F8 Nb1 Tl1 (#38) / PET-MAD-S 1.6 (machine-learned potential) / volume per atom: 14 Å^3/atom
K1 O3 Ru1 (#221) / r²SCAN+SOC / DOS within ~0.2 eV of EF: 0.734 states/eV per atom